ωB97X-D3(BJ) run on gaseous SeH(tBu)⁻, doublet, in loosely held pieces, anion of: (tert-butyl)hydridoselenium (remark: the ion is at best metastable) finished: Se-H distance (min.) = 1.472 Å, Se-C distance (min.) = 4.063 Å